When Si on Hf's site next to a vacancy of O in monoclinic HfO2 (P21/c) (on the O site with 3 Hf neighbours at a mean 2.08 Å, net spin 1 μB at charge -1 and 0 μB at charge -2) is calculated with r2SCAN + one-dimensional multiphonon theory with HSE06 coupling (remark: such values missed their lab check badly, and real capture can be far faster), the electron capture cross-section σ_n at room temperature via direct multiphonon emission, defect charge q = -1 before capture is 4.4e-19 cm². When the band of the Si-O stretch of O bonded to Si and Zr (one mode per cell) at the reacting site after the step O-SiMe3* + ZrCp(NMe2)3 → O-Zr(C5H5)(NMe2)2* + SiMe3(NMe2) (earlier: SiMe3(NMe2) binds at O-H and loses NMe2 as HNMe2) on Q³ α-cristobalite SiO2(101) surface (4.9 SiOH nm⁻²) (1.6 nm² cell) is calculated with rev-vdW-DF2 (remark: not checked against measurements; the product may have lower forms), the IR intensity per cell from the dynamic dipole normal to the surface is 290 km/mol.